[r²SCAN] wurtzite AlN (P63mc), neutral V_Al, aluminum-rich environment: defect formation energy = 9.57 eV
[r²SCAN+U] CuMn6(P3O10)(P2O7)2 (P21/m), neutral O vacancy, O-rich: defect formation energy = 3.63 eV
[r²SCAN] BiGa2Se4 (P4/nnc), neutral Se vacancy, Se-rich: defect formation energy = 2.57 eV
[r²SCAN+rVV10] Ca3CuAg (Pmc21), neutral V_Cu, copper-rich environment: defect formation energy = 0.29 eV
[r²SCAN] La3YSc4O12 (Pm), neutral O vacancy, O-rich: defect formation energy = 6.87 eV
[r²SCAN] ScZr2N3 (C2/m), neutral V_N, nitrogen-rich environment: defect formation energy = 3.99 eV
[r²SCAN+U] K2MnV2O7 (P-421m), neutral v_V, vanadium-rich environment: defect formation energy = 10.45 eV
[r²SCAN] Ca2Ag5Zn5 (Pmmm), neutral V_Ca, calcium-rich environment: defect formation energy = 2.48 eV